DFT results

Calculations on a vacuum-separated HfO2 (001) slab containing 6 cation planes and constructed from the non-centrosymmetric orthorhombic structure (space group Pca2_1) (polar axis c, with 1 × (OH⁻ added on the positive face and H⁺ added on the negative face) per 26 Å² cell) with HSE06 on r2SCAN+rVV10 geometries (remark: not checked against measurements; rough, as the bare film leaves this phase) yield an adsorption energy ΔE_ads of H2O on the bare slab, normalized per pair of surface charges added (negative if stabilizing) of -0.324 eV.

Calculations on the Ge–O complex (Ge_Si–O_i) in low quartz (SiO2) (charge +2, C1 symmetry, atom: the defect's O, with 1 O as neighbours) with DFT-r2SCAN yield a maximum eigenvalue of the atom's 3×3 on-site Hessian block (all other atoms frozen) of 66.2 eV/Å², an on-site force constant along the intermediate principal axis (all other atoms fixed) of 2.63 eV/Å² and a self-force constant along the softest principal axis with the rest of the lattice frozen of 0.67 eV/Å².